DFT results

| formula | space group | theory | atomic volume [Å^3/atom] |
|---|---|---|---|
| MgCd4O5 | I-4 | r2SCAN | 15.3 |
| Hf15Ti16FeAl16 | P-3m1 | r2SCAN | 17.9 |